First-principles data

When β-KrF2 in P42/mnm (at 1.5 GPa) is calculated with rVV10, the lowest ω_opt(Γ) (< 0 if imaginary) is 42.50 cm⁻¹.
We ran PBEsol on magnesium hafnium nitride (MgHfN2) in R-3m, No. 166 and found that its lowest ω_opt(Γ) (< 0 if imaginary) is 156.9 cm⁻¹, its κ_l,avg (300 K) is 19.33 W/(m·K), its κ_L perpendicular to c at 300 K is 22.26 W/(m·K), its lattice thermal conductivity κ_L along c at 300 K is 13.47 W/(m·K) and its Tr(κ_L)/3 at 300 K with zero isotopic mass variance is 19.67 W/(m·K).
When β-As2Te3 in R-3m is calculated with BEEF-vdW, the lowest ω_opt(Γ) (< 0 if imaginary) is -37.01 cm⁻¹.
We ran r2SCAN on cinnabar-type HgO and found that its lowest ω_opt(Γ) (< 0 if imaginary) is 37.55 cm⁻¹, its one-third of the trace of the high-frequency dielectric tensor is 5.361, its κ_l,avg (300 K) is 1.478 W/(m·K), its κ_L perpendicular to c at 300 K is 1.046 W/(m·K), its lattice thermal conductivity κ_L along c at 300 K is 2.341 W/(m·K) and its Tr(κ_L)/3 at 300 K with zero isotopic mass variance is 1.483 W/(m·K).
We ran r2SCAN on CaLaCu intermetallic in Cmcm, No. 63 and found that its lowest ω_opt(Γ) (< 0 if imaginary) is 46.40 cm⁻¹.
We ran MACE-MPA-0 (machine-learned potential) on Al4NP2Sb in P-4m2, No. 115 (+1.6% equibiaxial strain in (110)) and found that its lowest ω_opt(Γ) (< 0 if imaginary) is 70.17 cm⁻¹.
We ran LDA on Hf3TaO in Pm-3m and found that its lowest ω_opt(Γ) (< 0 if imaginary) is 118.6 cm⁻¹.
When In4N3Sb in Pm is calculated with r2SCAN, the lowest ω_opt(Γ) (< 0 if imaginary) is 41.28 cm⁻¹.
We ran PET-OMAD-S+D3(BJ) (machine-learned potential) on yttrium aluminum tungsten oxide (YAlWO6) in P312, No. 149 and found that its lowest ω_opt(Γ) (< 0 if imaginary) is 126.7 cm⁻¹, its κ_l,avg (300 K) is 6.349 W/(m·K), its κ_L perpendicular to c at 300 K is 6.653 W/(m·K), its lattice thermal conductivity κ_L along c at 300 K is 5.741 W/(m·K) and its Tr(κ_L)/3 at 300 K with zero isotopic mass variance is 6.364 W/(m·K).
We ran r2SCAN+D3(BJ) on silver gold sulfide (AgAuS2) in C2/m, No. 12 (+2% strain along the [100] axis, no transverse cell relaxation) and found that its lowest ω_opt(Γ) (< 0 if imaginary) is 40.01 cm⁻¹.
When ScPtLi2 in P4/mmm (at 10 GPa) is calculated with PBEsol, the lowest ω_opt(Γ) (< 0 if imaginary) is 114.4 cm⁻¹.
We ran PBEsol on Al3PSb2 in P3m1, No. 156 ([0001] axis strained uniaxially by -0.8%) and found that its lowest ω_opt(Γ) (< 0 if imaginary) is 34.88 cm⁻¹, its κ_l,avg (300 K) is 18.63 W/(m·K), its κ_L perpendicular to c at 300 K is 21.21 W/(m·K) and its Tr(κ_L)/3 at 300 K with zero isotopic mass variance is 18.87 W/(m·K).
When Pt4Si3Ge in Pm, No. 6 (-3% strain along the [001] axis, no transverse cell relaxation) is calculated with PBEsol, the lowest ω_opt(Γ) (< 0 if imaginary) is 24.71 cm⁻¹.
We ran MACE-MPA-0 (machine-learned potential) on MgZn2In2Se6 in P1 (+2% biaxial strain in the (100) plane, other dimensions held) and found that its lowest ω_opt(Γ) (< 0 if imaginary) is 44.15 cm⁻¹.
We ran r2SCAN on NaCa3Zn2 intermetallic in P4mm, No. 99 (keeping the SrCa3Zn2 lattice) and found that its lowest ω_opt(Γ) (< 0 if imaginary) is 43.05 cm⁻¹.
We ran PET-OMAD-S (machine-learned potential) on lutetium platinum phosphide (LuPtP) in P-6m2, No. 187 (keeping the YPtP lattice) and found that its lowest ω_opt(Γ) (< 0 if imaginary) is 82.36 cm⁻¹.
We ran SevenNet-0 (machine-learned potential) on titanium vanadium germanide (TiVGe) in P-62m, No. 189 and found that its lowest ω_opt(Γ) (< 0 if imaginary) is 105.9 cm⁻¹.
We ran SevenNet-l3i5 (machine-learned potential) on MgSc2Zn intermetallic in Fm-3m, No. 225 and found that its lowest ω_opt(Γ) (< 0 if imaginary) is 71.74 cm⁻¹.
We ran PBEsol on cobalt manganese boride (CoMn3B2) in Fmm2, No. 42 and found that its lowest ω_opt(Γ) (< 0 if imaginary) is 185.8 cm⁻¹.
We ran PET-OMat-S (machine-learned potential) on Sc2Ru2Al intermetallic in Immm, No. 71 (+0.8% equibiaxial strain in (001)) and found that its lowest ω_opt(Γ) (< 0 if imaginary) is 121.6 cm⁻¹.
When SnGeS4 in I-4 (+1.5% biaxial strain in the (100) plane) is calculated with PBEsol, the lowest ω_opt(Γ) (< 0 if imaginary) is 71.04 cm⁻¹.
We ran SevenNet-l3i5 (machine-learned potential) on YScTa in I4mm and found that its lowest ω_opt(Γ) (< 0 if imaginary) is 76.92 cm⁻¹.
When KInC2O6 in R-3, No. 148 is calculated with r2SCAN, the lowest ω_opt(Γ) (< 0 if imaginary) is 106.4 cm⁻¹, the one-third of the trace of the high-frequency dielectric tensor is 2.611, the mean long-wavelength refractive index is 1.616 and the birefringence Δn (n_e − n_o) is -0.221.
When YCuSn intermetallic in P6_3mc, No. 186 is calculated with HISS, the lowest ω_opt(Γ) (< 0 if imaginary) is 101.4 cm⁻¹.